Computed values

Ge2 Ir1 Pt1 [Pmc2_1] by r²SCAN → shear modulus 82.8 GPa, Young's modulus 215 GPa, Poisson ratio 0.30, density 13.9 g/cm³, hydrostatic bulk modulus 176 GPa, universal anisotropy index 0.13
C4H14N2O7S2Zn [P-1] by r2SCAN+rVV10 → shear modulus 12.1 GPa, Young's modulus 31.2 GPa, Poisson ratio 0.28, density 2.13 g/cm³, hydrostatic bulk modulus 23.7 GPa, universal anisotropy index 0.34
As1 Ba3 Bi1 [P2_1/c] by r2SCAN+rVV10 → shear modulus 12.1 GPa, Young's modulus 31.3 GPa, Poisson ratio 0.29, density 5.57 g/cm³, hydrostatic bulk modulus 22.6 GPa, universal anisotropy index 2.5
Ca2NiIr4Ge3 [P-4m2] by r²SCAN → shear modulus 51.9 GPa, Young's modulus 140 GPa, Poisson ratio 0.35, density 10.7 g/cm³, hydrostatic bulk modulus 155 GPa, universal anisotropy index 0.20
Rb2Ni3S4 [Fmmm] by r²SCAN → shear modulus 12.8 GPa, Young's modulus 33.5 GPa, Poisson ratio 0.31, density 3.93 g/cm³, hydrostatic bulk modulus 23.9 GPa, universal anisotropy index 2.3
H2 Pd1 Zr2 [I4/mmm] by r²SCAN → shear modulus 29.1 GPa, Young's modulus 81.7 GPa, Poisson ratio 0.40, density 7.48 g/cm³, hydrostatic bulk modulus 136 GPa, universal anisotropy index 1.6
La2 Mg1 Ni3 Sn4 [P-4m2] by r²SCAN → shear modulus 39.9 GPa, Young's modulus 104 GPa, Poisson ratio 0.30, density 7.34 g/cm³, hydrostatic bulk modulus 86.7 GPa, universal anisotropy index 0.32
Ba2 Ni1 Sn6 [P-3m1] by r²SCAN → shear modulus 18.8 GPa, Young's modulus 47.3 GPa, Poisson ratio 0.26, density 6.60 g/cm³, hydrostatic bulk modulus 30.4 GPa, universal anisotropy index 0.47